Simulation summary

compound	case	functional	remark	quadrupole coupling C_Q of ¹⁷O [MHz]
non-crystalline InGaZnO4 formed by cooling at 3 kelvin per picosecond	O atom (bonded to 1 In, 2 Ga and 1 Zn; to 1 In and 2 Ga without the defect; 4.00 Å from the defect) at an O vacancy holding two H (charge 0; as two H on metals; the missing O was bonded to 3 Ga; nearest metals Ga at 1.6 Å, Ga at 2.1 Å, Ga at 2.8 Å, Ga at 2.9 Å and Zn at 3.3 Å)	LAK on r²SCAN geometries	such values missed their lab check; a learned potential made the glass; includes a lasting rearrangement of the glass	3.49
amorphous mixed oxide of indium, gallium and zinc in the atomic proportions 5:1:6	O atom (bonded to 3 In and 1 Zn; 2.70 Å from the defect) at an O vacancy holding one H (charge -1; as H on metal; the missing O was bonded to 2 In and 2 Zn; nearest metals Zn at 1.9 Å, In at 2.1 Å, In at 2.1 Å, Zn at 2.5 Å and In at 3.2 Å)	LAK on r²SCAN geometries	such values missed their lab check; a learned potential made the glass; it may ionize in a larger cell; metals trap two of the electrons, and in HSE06 such forms are almost never as stable as charge +1	-1.76